crystal & space group & case & functional & remark & result \\
\hline
amorphous indium zinc oxide with an atomic In:Zn ratio of 5:1 & - & O atom (neighbours Zn at 2.00 Å (which has 4 O), In at 2.11 Å (5 O), In at 2.19 Å (6 O), In at 2.41 Å (5 O); 3.24 Å from the defect) at an O vacancy (charge 0; the missing O was bonded to 3 In; nearest metals In at 1.7 Å, In at 1.8 Å, In at 2.1 Å, In at 3.5 Å and In at 3.8 Å) & r2SCAN with a full core hole & such values missed their lab check; a learned potential made the glass; it may ionize in a larger cell & O K-edge XANES onset shift (same atom, with defect minus without) 0.06 eV; O K-edge XANES centroid shift (same atom, with defect minus without) 0.02 eV \\
bixbyite In$_{2}$O$_{3}$ & Ia$\bar{3}$ & gold dopant on an indium site, In(S$_{6}$) site, charge q = 0, n$_{def}$ = 1e20 cm⁻³ & HSE06 (partly with r2SCAN force constants) + T-matrix and Boltzmann transport & the same calculation in r2SCAN missed its lab check & mean rate of pure mass-difference scattering of phonons by defects at 0.5 THz 0.0077 ns⁻¹; mean rate of pure mass-difference scattering of phonons by defects at 1 THz 0.14 ns⁻¹; mean rate of pure mass-difference scattering of phonons by defects at 1.5 THz 0.91 ns⁻¹; mean rate of pure mass-difference scattering of phonons by defects at 2 THz 5.1 ns⁻¹; mean rate of pure mass-difference scattering of phonons by defects at 3 THz 37 ns⁻¹; mean rate of pure mass-difference scattering of phonons by defects at 4 THz 27 ns⁻¹ \\